formula	symmetry	functional	highest principal refractive index at 1310 nm
rhombohedral As1 Ga1 Se1 Si1	R3m, no. 160	r2SCAN with the gap of HSE06, with independent particles	2.95
triclinic Al6 Cu6 P20 Se4 Si11	P1, no. 1	r2SCAN with the gap of HSE06, with independent particles	3.12